{"compound": "Pb7S6Se", "space_group": "C2/m", "method": "PET-OMAD-S (machine-learned potential)", "Hill shear modulus [GPa]": 24.89, "Young's modulus (Voigt–Reuss–Hill average) [GPa]": 64.50, "isotropic Poisson ratio (VRH)": 0.296, "speed of sound (longitudinal, polycrystalline) [km/s]": 3.312, "polycrystalline shear wave velocity [km/s]": 1.784, "Debye temperature (elastic) [K]": 199.8}